When Li3Mn2GaO6 (C2/m) is calculated with DFT (r2SCAN), the magnetization M is 0.00 Bohr magnetons per atom.
We ran rSCAN on FePb2TaO6 (C2/m) and found that its magnetization M is 0.50 Bohr magnetons per atom.
We ran PBE+D3(BJ) on VSnTe4 (P3m1) and found that its magnetization M is 0.26 Bohr magnetons per atom.
We ran DFT (PBE) on Fe2Co4InAl (R-3m) (biaxial ε_∥ = +1.2%, (0001) plane) and found that its magnetization M is 1.26 Bohr magnetons per atom.